Q: What does r2SCAN give for the 13 O atoms (those within 4 Å of the defect) at an O vacancy (charge 0; the missing O was bonded to 1 In and 2 Ga; nearest metals Ga at 1.7 Å, In at 2.0 Å, Ga at 2.1 Å, Ga at 3.0 Å and Zn at 3.3 Å) in a-InGaZnO4 model prepared by cooling at 270 K/ps (remark: not checked against measurements; a learned potential made the glass)?
A: The mean initial-state ΔEB(O 1s) relative to the same atoms with no defect is -0.17 eV.